[r²SCAN] Na2TeO4 (space group Pbcn): elastic stiffness constant C11 = 102 GPa, elastic stiffness constant C12 = 46.1 GPa, elastic stiffness constant C13 = 23.7 GPa, elastic stiffness constant C22 = 117 GPa, elastic stiffness constant C23 = 62.9 GPa, elastic stiffness constant C33 = 194 GPa
[r²SCAN] AlZrSc4 (space group Cmmm): elastic stiffness constant C11 = 96.2 GPa, elastic stiffness constant C12 = 44.1 GPa, elastic stiffness constant C13 = 55.0 GPa, elastic stiffness constant C22 = 120 GPa, elastic stiffness constant C23 = 46.8 GPa, elastic stiffness constant C33 = 95.6 GPa
[r²SCAN] LaLi3Se3 (space group R-3): elastic stiffness constant C15 = -4.0 GPa
[r2SCAN+U] Na2NiAlF7 (space group Imma): elastic stiffness constant C44 = 54.2 GPa, elastic stiffness constant C55 = 32.8 GPa, elastic stiffness constant C66 = 44.9 GPa